{"compound": "rhombohedral ordered Si0.5Ge0.5", "space_group": "#146", "system": "V_{Ge}⁰ center (next to 4 Si), 32-atom supercell, Si-rich conditions", "method": "LDA", "remark": "doubtful: it includes the strain energy of another functional's geometry", "energy of formation [eV]": 1.9}
{"compound": "orthorhombic ordered Mg0.5Zn0.5S", "space_group": "#33", "system": "V_{S}⁰ center (site 2 of 2), 32 atoms per supercell, pure elements as reference", "method": "LDA", "remark": "doubtful: it includes the strain energy of another functional's geometry", "energy of formation [eV]": 4.5}
{"compound": "rhombohedral In5Ga2As7", "space_group": "#160", "system": "V_{In}⁰ center (site 2 of 5), 42 atoms per supercell, pure elements as reference", "method": "PET-OMat-S+D3(BJ) (machine-learned potential)", "energy of formation [eV]": 2.8}
{"compound": "Ti9ZnIn2", "space_group": "P4/mmm", "system": "neutral Ti vacancy (site 2 of 4), 24-atom cell, from the pure elements", "method": "optB88-vdW", "remark": "doubtful: it includes the strain energy of another functional's geometry", "energy of formation [eV]": 1.7}
{"compound": "trigonal SrMnAsO6", "space_group": "#149", "system": "O_{i}⁰ center, 27 atoms per supercell, pure elements as reference", "method": "OFR2", "remark": "doubtful: it includes the strain energy of another functional's geometry", "energy of formation [eV]": 1.3}
{"compound": "Nb4MoS10", "space_group": "R3m", "system": "neutral S vacancy (site 1 of 10), 45-atom cell, from the pure elements", "method": "r2SCAN+D3(BJ)", "energy of formation [eV]": 2.6}
{"compound": "hexagonal BaMg6Zn4", "space_group": "#187", "system": "Ba_{i}⁰ center, 33 atoms per supercell, pure elements as reference", "method": "r2SCAN+D3(BJ)", "remark": "doubtful: it includes the strain energy of another functional's geometry", "energy of formation [eV]": 2.0}
{"compound": "cubic HfAuAl", "space_group": "#216", "system": "Al_{Au}⁰ center, 48 atoms per supercell, pure elements as reference", "method": "r2SCAN+D3(BJ)-ATM", "energy of formation [eV]": 3.0}
{"compound": "rhombohedral Ba6PtAu2Zn", "space_group": "#146", "system": "V_{Ba}⁰ center (site 1 of 2), 30 atoms per supercell, pure elements as reference", "method": "GGA-PBEsol", "energy of formation [eV]": 1.4}
{"compound": "rhombohedral Ti2WNb2C5", "space_group": "#160", "system": "V_{Ti}⁰ center (site 2 of 2), 40 atoms per supercell, pure elements as reference", "method": "r²SCAN", "energy of formation [eV]": 6.8}
{"compound": "Ti3Mo2Cu", "space_group": "P4/mmm", "system": "neutral Cu-on-Mo antisite, 24-atom cell, from the pure elements", "method": "PET-OMat-S (machine-learned potential)", "energy of formation [eV]": -0.1}
{"compound": "tetragonal Zr4CoGa", "space_group": "#124", "system": "Zr_{Ga}⁰ center, 24 atoms per supercell, pure elements as reference", "method": "BEEF-vdW", "remark": "doubtful: it includes the strain energy of another functional's geometry", "energy of formation [eV]": 1.9}
{"compound": "Hf3S4Te2", "space_group": "P3m1", "system": "neutral Hf vacancy (site 3 of 3), 36-atom cell, from the pure elements", "method": "r2SCAN+D3(BJ)", "remark": "doubtful: the cell, or its vacuum, may be too small for this result", "energy of formation [eV]": 4.9}
{"compound": "monoclinic ordered In0.6Al0.4P", "space_group": "#8", "system": "V_{Al}⁰ center (site 1 of 2), 30 atoms per supercell, pure elements as reference", "method": "HSE06", "remark": "doubtful: it includes the strain energy of another functional's geometry", "energy of formation [eV]": 4.8}
{"compound": "V6MoFe", "space_group": "Pm-3", "system": "neutral V-on-Mo antisite, 32-atom cell, from the pure elements", "method": "GGA-PBEsol", "energy of formation [eV]": -0.1}
{"compound": "La3Pt2Zn4", "space_group": "C2/m", "system": "neutral Zn vacancy (next to 1 Pt and 2 Zn), 27-atom cell, from the pure elements", "method": "r²SCAN", "energy of formation [eV]": 1.1}
{"compound": "orthorhombic Ti6TaCo5", "space_group": "#71", "system": "V_{Ti}⁰ center (next to 7 Co, 1 Ta and 6 Ti), 24 atoms per supercell, pure elements as reference", "method": "GGA-PBEsol", "energy of formation [eV]": 2.9}
{"compound": "tetragonal Ga2Se3", "space_group": "#109", "system": "V_{Se}⁰ center (3-fold site), 40-atom supercell, Ga-rich conditions", "method": "SOGGA", "remark": "doubtful: it includes the strain energy of another functional's geometry", "energy of formation [eV]": 1.3}
{"compound": "Zn7S6Te", "space_group": "R3m", "system": "neutral S vacancy (site 3 of 6), 42-atom cell, from the pure elements", "method": "r²SCAN", "energy of formation [eV]": 4.2}
{"compound": "Cu6TaVTe8", "space_group": "P-4m2", "system": "neutral Ta-on-Te antisite (next to 3 Cu and 1 Ta), 32-atom cell, from the pure elements", "method": "vdW-DF-C09", "remark": "doubtful: it includes the strain energy of another functional's geometry", "energy of formation [eV]": 5.0}
{"compound": "LiTlCl4", "space_group": "C2/m", "system": "neutral Li interstitial, 36-atom cell, from the pure elements", "method": "SevenNet-0+D3(BJ) (machine-learned potential)", "energy of formation [eV]": -3.6}
{"compound": "CsCaN3O6", "space_group": "R3", "system": "neutral Xe interstitial, 44-atom cell, from the pure elements", "method": "revTPSS", "remark": "doubtful: it includes the strain energy of another functional's geometry", "energy of formation [eV]": 2.9}
{"compound": "hexagonal SrAu3Ag2", "space_group": "#191", "system": "V_{Sr}⁰ center, 36 atoms per supercell, pure elements as reference", "method": "r²SCAN", "remark": "doubtful", "energy of formation [eV]": 2.5}
{"compound": "Hg2Zn4SeTe5", "space_group": "P3m1", "system": "neutral Zn-on-Hg antisite (next to 3 Se and 1 Te), 48-atom cell, from the pure elements", "method": "HSE06", "energy of formation [eV]": -0.8}
{"compound": "orthorhombic TiTaW14", "space_group": "#65", "system": "He_{i}⁰ center, 32 atoms per supercell, pure elements as reference", "method": "r²SCAN", "energy of formation [eV]": 4.9}
{"compound": "orthorhombic BaCoGa4", "space_group": "#51", "system": "V_{Ga}⁰ center (7-fold site), 24 atoms per supercell, pure elements as reference", "method": "optB88-vdW", "remark": "doubtful: it includes the strain energy of another functional's geometry", "energy of formation [eV]": 1.2}
{"compound": "tetragonal Cu2Ge", "space_group": "#129", "system": "V_{Cu}⁰ center (12-fold site), 24-atom supercell, Cu-rich conditions", "method": "PET-OMAD-S (machine-learned potential)", "energy of formation [eV]": 0.7}
{"compound": "tetragonal NbRh2Cu", "space_group": "#123", "system": "V_{Cu}⁰ center, 32 atoms per supercell, pure elements as reference", "method": "r2SCAN+SOC", "energy of formation [eV]": 1.7}
{"compound": "monoclinic SrY2Ni4Ga2", "space_group": "#12", "system": "V_{Ni}⁰ center (9-fold site), 27 atoms per supercell, pure elements as reference", "method": "r2SCAN+rVV10", "energy of formation [eV]": 1.4}
{"compound": "tetragonal BaAgGa6", "space_group": "#123", "system": "V_{Ba}⁰ center, 32 atoms per supercell, pure elements as reference", "method": "r²SCAN", "energy of formation [eV]": 3.3}
{"compound": "tetragonal Sc2AgGa", "space_group": "#123", "system": "V_{Ga}⁰ center, 32 atoms per supercell, pure elements as reference", "method": "r²SCAN", "energy of formation [eV]": 2.0}
{"compound": "tetragonal Ti3RuCu2", "space_group": "#123", "system": "V_{Ti}⁰ center (next to 4 Cu and 4 Ru), 24 atoms per supercell, pure elements as reference", "method": "N12", "remark": "doubtful: it includes the strain energy of another functional's geometry", "energy of formation [eV]": 2.5}